Crystal  System  Method  Remark  Harmonic frequency [cm^-1]
alpha-cristobalite SiO$_2$ (101) surface carrying 4.9 × 10¹⁴ single silanols/cm²  band of the Hf-N stretch of N bonded to two C and Hf (mixed with the N-C stretch of CH2 bonded to C and N; the 2nd highest in wavenumber of 3 such; one mode per cell) at the reacting site after the step O-H* + Hf(NEtMe)4 → O-Hf(NEtMe)3* + HNEtMe, cell area 1.6 nm²  rev-vdW-DF2  such values missed their lab check in r2SCAN+rVV10; the product may have lower forms  505